{"formula": "surface obtained by adding 4.7 HBr units per nm² to clean Ge(100) with p(2×2) dimer buckling", "case": "recoil ejection of Br from the surface, bromine at the very top of the slab, attached through 1 Br–Ge bond, recoiling perpendicularly outward, 0 K, 1.28 nm² cell", "xc": "r²SCAN", "Br–Ge bond length to the surface before the recoil [Å]": 2.33, "initial Bader charge of the Br recoil atom [e]": -0.43}